DFT results

| crystal | symmetry | functional | Voigt–Reuss–Hill shear modulus [GPa] | Young's modulus E in the Hill approximation [GPa] | Poisson's ratio (Hill) |
|---|---|---|---|---|---|
| La2Zn2Al3 | Cmcm | SevenNet-0 (machine-learned potential) | 18.04 | 49.13 | 0.362 |